Within rev-vdW-DF2, the Si-terminated C49-TiSi2(021) slab (cell edges a < c < b) with adsorbed SiClI3 (remark: some starts fell apart, so it may be short-lived) is found to have a Cl-Si bond length of the adsorbed species of 2.06 Å and a Si-I bond length of the adsorbed species of 2.46 Å.